Computed values

formula, space group, case, theory, neptunium isomer shift referenced to NpAl2 [mm/s]
TlBaNpS4, I4mm, 237Np Mössbauer spectrum, r²SCAN+rVV10, -23
CsNpWO6, Imma, 237Np Mössbauer spectrum, r²SCAN, -39
K2Ag2NpTe4, C2/m, neptunium-237 Mössbauer spectra, r²SCAN+rVV10, 8
NaPdNp2S4, Cmcm, 237Np Mössbauer spectrum, r²SCAN, 14
K2PaNpN4, P2/m, neptunium-237 Mössbauer spectra, r²SCAN, -25
Li4Sc3NpSe8, R-3m, neptunium-237 Mössbauer spectra, r²SCAN, 18
Ce2NpHfN6, P21/c, neptunium-237 Mössbauer spectra, r²SCAN, -57
MnNpSe3, Cmcm, neptunium-237 Mössbauer spectra, r²SCAN, 9
LiAgNpCl6, P-31c, neptunium-237 Mössbauer spectra, r²SCAN, -4
NpOCl, R-3m, neptunium-237 Mössbauer spectra, r²SCAN+rVV10, 24
Tl3NpSn2S6, C2/m, neptunium-237 Mössbauer spectra, r²SCAN+rVV10, -6
NpBrClF, R3m, neptunium-237 Mössbauer spectra, r²SCAN+rVV10, 35